We ran r2SCAN with HSE06 band edges on $\mathrm{V_{Mo}}$ in triclinic MgMo$_3$S$_4$ [P$\bar{1}$] (2i Wyckoff site with reduced coordinates (0.46, 0.1, 0.77)) (remark: further charges may be stable) and found that its unpaired-spin count for q = 0 is 0.00, its unpaired-spin count for q = -1 is 1 and its unpaired-spin count for q = -3 is 1.